First-principles data

rutile TiO2 (P42/mnm), Os on Ti's site, charge 0, spin 1, about D2h symmetry, nucleus: Ti with 6 O at 1.92 to 1.97 Å, 3.59 Å from the atom with the most spin, mean of 4 alike
functional: HSE06
atomic spin population (Voronoi partitioning): 0.003 electrons
d-orbital spin population in the atom's PAW sphere: 0.003 electrons

amorphous In-Ga-Zn oxide (In:Ga:Zn = 2:1:3), O atom (bonded to 1 In and 2 Zn; 2.98 Å from the defect) at an O vacancy holding one H (charge -1; as H on metal; the missing O was bonded to 1 In and 3 Zn; nearest metals Zn at 2.0 Å, Zn at 2.2 Å, In at 2.2 Å, Zn at 2.4 Å and Zn at 3.2 Å)
functional: r2SCAN
remark: not checked against measurements; a learned potential made the glass; it may ionize in a larger cell; metals trap two of the electrons, and in HSE06 such forms are almost never as stable as charge +1; without the cell's charged background, about 0.2 eV higher per unit of positive charge; with the core hole its sign may differ
ΔE_B(O 1s, initial state) with respect to the pristine-film O average: 0.01 eV
initial-state O 1s core-level binding energy shift relative to the same atom in the defect-free structure: 0.25 eV

cubic Ga7AlAs8 (F-43m), Li_{i}, ordered alloy, under the most favorable growth conditions for the defect, Δμ_Li = -0.87 eV relative to the elemental phase
functional: r²SCAN with HSE06 band edges + a hydrogenic model with r²SCAN's band mass
remark: a lower state may be missing; not checked against measurements
formation energy in the 0 charge state with the Fermi level at the valence band maximum: 1.18 eV

polar orthorhombic (Pca21) HfO2 with In on 6.25% of the cation sites and compensating vacancies on 1.56% of the O sites, (001) film at +2% biaxial strain, one quasi-random Hf30In2O63 cell, lowest unconstrained path found for polarization reversal in 32 formula units
functional: HSE06 on r²SCAN+rVV10 geometries
remark: not checked against measurements; the path passes a structure below both polar states; its saddle is one of uniform reversal
polarization switching barrier: 12.2 meV per formula unit

free-standing (110)-cut membrane of rutile-structured SnO2 (P42/mnm) comprising 4 cationic layers, (2×1) surface cell of 43 Å², 2 NH3 adsorbed per side
functional: r²SCAN+rVV10
remark: not checked against measurements
average bond length in cation layer 1 from the surface (averaged over both surfaces): 2.074 Å
average bond length in cation layer 2 from the surface (averaged over both surfaces): 2.061 Å

NH-terminated TiN(111) (1 ML of NH on the sites of the next N layer), surface Ti atom (bonded to 3 N, and to 2 F of the adsorbate; 1.0 Å above the adsorbate-free surface's top heavy atom) beside reacted F2 (split into 2 × F (on Ti)), at a coverage of 1.08/nm²
functional: r²SCAN on r²SCAN+rVV10 geometries
remark: an idealized termination; other products may be lower
ground-state partial charge on Ti from Bader analysis: 2.24 e
q_Bader(Ti) with the core hole (hole charge included): 1.91 e

reaction Ru(acac)3* → Ru(CH3C(O)CC(CH3)O)(acac)2* + H* on Al-terminated RuAl(100) precovered with 11.2 H per nm², 1.61 nm² cell, acac: acetylacetonate
functional: r²SCAN+rVV10//rev-vdW-DF2
remark: the same calculation in rev-vdW-DF2 missed its lab check on clean surfaces' barriers; the barrier may be far too high, as the path may not begin at the reactant's lowest pose; any barrier to entering the layer is left out
apparent activation barrier, referenced to the gas-phase reactant: -2.64 eV

amorphous Ga2O3, O atom (bonded to 3 Ga; 3.44 Å from the defect) at an O vacancy (charge 0; the missing O was bonded to 3 Ga; nearest metals Ga at 1.6 Å, Ga at 1.8 Å, Ga at 2.1 Å, Ga at 3.1 Å and Ga at 3.3 Å)
functional: HSE06 on r²SCAN geometries
remark: such values missed their lab check; a learned potential made the glass
¹⁷O C_Q: 6.44 MHz

polar o-HfO2 with 6.25% of the cations replaced by Ho and 1.56% of the O sites left vacant as compensation, stress-free, Hf30Ho2O63 SQS supercell, one configuration
functional: HSE06
remark: not checked against measurements; 4f levels left out
calculated energy gap (counting any defect levels): 5.00 eV

orthorhombic TiSi2 (Fddd), free-standing 1.24 nm thick (010) film, 18-atomic-layer slab, a shortest and c longest, Si termination on both sides, each cut 0.72 Å above the next Ti plane, ordered H overlayer adsorbed on the top side at a coverage of 4.9 atoms nm⁻², T = 300 K, I ∥ [10-1]
functional: r2SCAN
remark: not checked against measurements
ballistic conductance normalised to width: 6.21 G₀/nm
ballistic conductance per unit cross-sectional area: 0.389 ×10¹⁵ S/m²
(G_bal/A)/(G_bal/A)_bulk: 0.668
conductivity ratio σ/σ_bulk assuming equal, constant relaxation times: 0.415
ballistic conductance relative to the clean film along the same crystal direction: 0.844

the reaction Rh(CH2CHCH2)(CO)2* → Rh(CH2CCH2)(CO)2* + H* on Si-terminated MnP-type RhSi(011) (axes b < a < c) precovered with 12.6 Si per nm², 1.58 nm² cell
functional: harmonic transition-state theory on r²SCAN+rVV10//rev-vdW-DF2
remark: the same calculation in rev-vdW-DF2 missed its lab check on clean surfaces' barriers; an adsorbed state may be short-lived; the barrier may be too high, as the path starts above the reactants' lowest state; the search may have missed a lower arrangement of the layer; may be too fast, as any rise to the separated fragments isn't counted
log10 of the rate constant of the forward reaction in s⁻¹ at 200 °C: -6.4
log10 of the rate constant of the forward reaction in s⁻¹ at 300 °C: -3.0
log10 of the rate constant of the forward reaction in s⁻¹ at 400 °C: -0.5

RhH(PF3)4* → Rh(PF3)4* + H* on Rh(111) already carrying 1.9 × 10¹⁴ PF3/cm², in-plane cell area 1.57 nm²
functional: RPBE//rev-vdW-DF2
apparent activation barrier, referenced to the gas-phase reactant: 1.21 eV